DFT results

## an O vacancy with 2 N in place of 2 O beside it near the interface of amorphous Al2O3 on amorphous SiO2, 1.2 Å into the amorphous Al2O3 from interface 1
TASK results
remark: one site in one model; shallow levels aren't counted; includes a wider rearrangement of the stack
lowest-formation-energy charge state with the Fermi level at the valence band edge of amorphous Al2O3: 1 e
stable charge state with the Fermi level at the conduction band minimum of a-Al2O3: -4 e